Simulation summary

* α-cristobalite SiO2(101) with 4.9 single silanols per nm², band of the Si-O stretch of OH bonded to Si and Sn (one mode per cell) at the reacting site after the step Sn-O-H* + HfCl4 → Sn-O-HfCl3* + HCl (earlier: SnCl4 binds at O-H and loses Cl as HCl, then H2O replaces the grafted group's Cl with OH, releasing HCl (three times)), 1.6 nm² cell: PBEsol (remark: such values missed their lab check in r2SCAN+rVV10; the product may have lower forms; less sure, as it couples to atoms that were held) harmonic wavenumber 793 cm-1
* unpassivated Si(100) reconstructed into asymmetric dimers with p(2×2) periodicity, band of the rock of CH3 bonded to Si (mixed with the antisymmetric Si-C stretch of CH3 bonded to Si; the 3rd highest in wavenumber of 3 such; 2 modes per cell) at the reacting site after the step SiMe3Cl → SiMe3* + Cl*, cell area 1.2 nm²: rev-vdW-DF2 (remark: the product may have lower forms) harmonic wavenumber (intensity-weighted mean) 684 cm-1
* (0001) surface of β-Si<sub>3</sub>N<sub>4</sub> bearing 6.0 NH<sub>2</sub> and 6.0 NH per square nanometer, band of the N-H stretch of weakly hydrogen-bonded NH bonded to two Si (2 modes per cell) at the reacting site before the step Ru(chd)(CO)3 → Ru(chd)(CO)2* + CO (chd = 1,3-cyclohexadiene), cell area 1.5 nm²: PBEsol (remark: such values missed their lab check in r2SCAN+rVV10) harmonic wavenumber (intensity-weighted mean) 3161 cm-1
* amorphous HfO<sub>2</sub> surface with 6.7 OH groups per nm², band of the O-H stretch of OH bonded to two Hf (the lower in wavenumber of 2 such; one mode per cell) at the reacting site after the step O-HfCl3* + H2O → O-HfCl2(OH)* + HCl (earlier: HfCl4 binds at O-H and loses Cl as HCl), cell area 1.2 nm²: r2SCAN+rVV10 (remark: such values missed their lab check in r2SCAN+rVV10; one small patch, and a learned potential made the glass; the product may have lower forms) harmonic wavenumber 3711 cm-1, anharmonic wavenumber (Morse estimate) 3520 cm-1, harmonic wavenumber with D in place of H 2701 cm-1
* bare molybdenum (110) substrate, band of the bend of CH bonded to two C and O (mixed with the C-C stretch of CH3 bonded to C; the lower in wavenumber of 2 such; one mode per cell) at the reacting site after the step AlMe2(OiPr) → AlMe(OiPr)* + Me*, cell area 1.1 nm²: rev-vdW-DF2 (remark: such values missed their lab check in r2SCAN+rVV10; the product may have lower forms) harmonic wavenumber 1264 cm-1
* alpha-germanium, substitutional Mg impurity (MgGe), at the measured lattice, charge -2, Td symmetry, local vibrational mode: the only one, 3-fold degenerate: PBEsol (remark: the cell may be too small) harmonic wavenumber (64-site cell, one k-point) 365 cm-1
* bare Ru(0001), band of the rock of CH3 bonded to Al (the higher in wavenumber of 2 such; one mode per cell) at the reacting site after the step AlMe2(OiPr) → AlMe(OiPr)* + Me*, 1.0 nm² cell: r2SCAN+rVV10 (remark: such values missed their lab check in r2SCAN+rVV10; the product may have lower forms) harmonic wavenumber 663 cm-1, harmonic wavenumber with D in place of H 532 cm-1
* amorphous InGaZnO<sub>4</sub> surface with 6.9 OH groups per nm², band of the Si-O stretch of O bonded to Ga and Si (one mode per cell) at the reacting site before the step O-Si(SiCl3)Cl2* + H2O → O-Si(SiCl3)Cl(OH)* + HCl (earlier: Si2Cl6 binds at O-H and loses Cl as HCl; SiCl3 = trichlorosilyl), cell area 1.2 nm²: r2SCAN+rVV10 (remark: such values missed their lab check in r2SCAN+rVV10; one small patch, and a learned potential made the glass) harmonic wavenumber 1053 cm-1, harmonic wavenumber with D in place of H 1053 cm-1